DFT results

DFT-r2SCAN gives PbZrO3 (space group Amm2) an energy to create one oxygen vacancy on a crystal facet of 4.11 eV.